Calculated properties

## tetragonal TiBaLi2O4 (space group I-42m, No. 121), neutral missing Ti atom (V_Ti), 32-site supercell
HSE06 results
calculated gap between filled and empty levels: 2.558 eV
net spin moment of the cell: 4 μB
largest spin moment on one atom: 0.760 μB

## RhGaSe3, Zn substituting for Ga in a sheet, 1 in 4
LDA results
remark: doubtful
net spin moment of the cell: 0.438 μB
largest spin moment on one atom: 0.058 μB